{"formula": "bilayer with WSSe on top of HfSSe", "xc": "r2SCAN+rVV10 with HSE06 band edges", "electron barrier from the lower sheet into the upper [eV]": 1.44}
{"formula": "bilayer with MoSeS on top of MoSTe", "xc": "r2SCAN+rVV10 with HSE06 band edges", "electron barrier from the lower sheet into the upper [eV]": -0.992}
{"formula": "bilayer with ZrSSe on top of W0.75Mo0.25Se2", "xc": "r2SCAN+rVV10 with HSE06 band edges", "electron barrier from the lower sheet into the upper [eV]": -1.29}
{"formula": "MoSe2 on PtSTe", "xc": "r2SCAN+rVV10 with HSE06 band edges", "electron barrier from the lower sheet into the upper [eV]": -0.0318}
{"formula": "bilayer with phosphorene on top of WSi2N4", "xc": "r2SCAN+rVV10 with HSE06 band edges", "electron barrier from the lower sheet into the upper [eV]": -0.858}
{"formula": "bilayer with ZrSe3 on top of SnS2", "xc": "r2SCAN+rVV10 with HSE06 band edges", "electron barrier from the lower sheet into the upper [eV]": 0.311}
{"formula": "bilayer with W0.75Mo0.25Te2 on top of WSeS", "xc": "r2SCAN+rVV10 with HSE06 band edges", "electron barrier from the lower sheet into the upper [eV]": 0.338}
{"formula": "bilayer with PtTeSe on top of ZrS2", "xc": "r2SCAN+rVV10 with HSE06 band edges", "electron barrier from the lower sheet into the upper [eV]": 0.416}